Formula  Space group  Case  Method  Remark  Result  experimental value
Mo2BSn  P63/mmc, #194  -  PET-OMat-S (machine-learned potential)  -  formation energy -0.1 eV/atom  -
Na6H4IBr  C2/m  -  DFT (r2SCAN)  -  theoretical density 2.419 g/cc; mean nearest-neighbour distance 2.585 Å; lattice constant a 19.68 Å; unit cell dimension b 3.859 Å; lattice constant c 6.698 Å; β angle of the conventional unit cell 109.7 degrees  -
Co2Ni3Ag  P4/mmm, #123  -0.75% (001) biaxial strain  hybrid DFT (HSE06)  -  calculated bandgap energy 0.0 eV  -
Zr2N2Se  P63/mmc, #194  +1% (0001) biaxial strain  HISS  without LO-TO splitting  top zone-centre optical mode 707 cm⁻¹  -
Al7P4Sb3  R3m, #160  -  DFT (PBEsol)  -  elastic stiffness coefficient c44 30.95 GPa; Hill-averaged Poisson ratio 0.274; calculated Vickers hardness (empirical relation) 5.486 GPa; longitudinal sound velocity vl (polycrystalline) 5.896 km/s; isotropic aggregate VS 3.288 km/s; Debye temperature from elastic constants 378.2 K  -
InAlSi2  P4/mmm  -  SCAN  -  volume per atom 18 Å³ per atom  -
face-centered cubic Pd  -  +1.5% (111) biaxial strain  TPSS  -  product of resistivity and electron mean free path in the ab plane 4.696 10⁻¹⁶ Ω m²; c-axis resistivity–mean free path product 3.654 10⁻¹⁶ Ω m²; E_strained − E_unstrained 5.835 meV atom⁻¹; average in-plane stress (σxx + σyy)/2 (tensile > 0) 4.070 GPa  -
Mg3Cu2In  P4/mmm  on the lattice of Mg3Pd2In  DFT (PBEsol)  -  resistivity ρ at 300 K 6 μΩ cm  -
TeSe3O  P1, #1  -1% (010) biaxial strain  hybrid DFT (HSE06)  doubtful: two programs disagree under PBEsol  first-shell Te bond distance (max.) 2.657 Å  -
RbTaF6  Fm-3m, #225  -  HISS  -  calculated bandgap energy 9.9 eV  -
Pt3Ag2  P-3m1  -  r²SCAN+SOC  -  volume per atom 16 Å³ per atom  -
MoGaOCl4  C2, #5  -  r²SCAN+rVV10  -  theoretical density 3.385 g/cc; mean nearest-neighbour distance 2.234 Å; lattice constant a 11.93 Å; unit cell dimension b 3.996 Å; lattice constant c 7.000 Å; β angle of the conventional unit cell 107.9 degrees  -
SnGe2Pb2  Cm, #8  -  hybrid DFT (HSE06)  -  DOS within ~0.2 eV of EF 0.096 states/eV per atom  -
CuPd2  I4/mmm  on the lattice of PtPd2  DFT (PBEsol)  -  calculated bandgap energy 0.0 eV  -
BeZn2STeSe  C2  -  PET-MAD-S 1.6 (machine-learned potential)  -  formation energy -0.8 eV/atom  -
InGaPAs  Pmm2, #25  -  DFT (PBEsol)  -  formation energy -0.3 eV/atom  -
NbWTiC3  Cm, #8  -  PET-OMAD-S (machine-learned potential)  -  B0 266 GPa  -
CGe7  P3m1, #156  -  PET-MAD-S 1.6 (machine-learned potential)  -  formation energy 0.3 eV/atom  -
AuSn  P21/m  -  DFT (r2SCAN)  -  theoretical density 11.82 g/cc; lattice constant a 4.332 Å; unit cell dimension b 3.773 Å; β angle of the conventional unit cell 102.4 degrees  AuSn (NiAs type, P63/mmc): density = 11.6 g/cm³
Sc5CuS8  F-43m, #216  -  DFT (PBEsol)  -  directionally averaged hole effective mass (harmonic mean) 0.961 m₀; G_VRH 24.34 GPa; polycrystalline Young's modulus (Hill) 66.45 GPa; elastic stiffness coefficient c11 104.7 GPa; elastic stiffness coefficient c12 70.91 GPa  -
Mg3GeSe4  I-42m, #121  -  DFT (r2SCAN)  without LO-TO splitting  top zone-centre optical mode 286 cm⁻¹  -
NbIrCo2  P4/mmm, #123  -  DFT (PBEsol)  -  directionally averaged resistivity–mean free path product 9.607 10⁻¹⁶ Ω m²; product of resistivity and electron mean free path in the ab plane 10.47 10⁻¹⁶ Ω m²; c-axis resistivity–mean free path product 8.242 10⁻¹⁶ Ω m²; Hill-averaged Poisson ratio 0.263; longitudinal sound velocity vl (polycrystalline) 6.173 km/s; isotropic aggregate VS 3.500 km/s  -
Y2NiZn  P4/mmm, #123  -  rMS-RPBEl  -  formation energy -0.4 eV/atom  -
Ir2Ni  P-3m1  -2% uniaxial strain along [11-20]  hybrid DFT (HSE06)  without LO-TO splitting  top zone-centre optical mode 262 cm⁻¹  -
Be2AgGaSe4  I-42m, #121  -  DFT (PBEsol)  -  Debye temperature from elastic constants 298.0 K  -
Hf4GaPb  I422  on the lattice of Hf4AlPb  DFT (r2SCAN)  -  mean nearest-neighbour distance 2.855 Å; mean distance d_avg of the 10 nearest atoms from the Ga site 2.908 Å  -
NbOsAs  F-43m, #216  -  MACE-MPA-0 (machine-learned potential)  -  G_VRH 44.87 GPa; polycrystalline Young's modulus (Hill) 125.7 GPa; elastic stiffness coefficient c11 263.9 GPa; elastic stiffness coefficient c12 183.0 GPa; elastic stiffness coefficient c44 48.07 GPa; Hill-averaged Poisson ratio 0.400  -
Rh3CuAl2  P4/mmm, #123  -  DFT (r2SCAN)  -  volume per atom 13 Å³ per atom  -
Au2MgZn  P4/mmm, #123  -  hybrid DFT (HSE06)  without LO-TO splitting  top zone-centre optical mode 249 cm⁻¹  -
Mg3Zn3SiO8  C2/m, #12  -  DFT (r2SCAN)  -  formation energy -2.4 eV/atom  -
LaZn2GaGe  Imm2  -  DFT (PBEsol)  -  minimum optical phonon frequency ω_min at the Γ point (imaginary modes negative) 42.62 cm⁻¹; λe-ph 0.324; electron mean free path at 300 K 8.803 nm  -
ScP2  P6/mmm, #191  -  HSE03  -  DOS within ~0.2 eV of EF 0.384 states/eV per atom; mean Fermi velocity ⟨vF⟩ 9.557 10⁵ m/s  -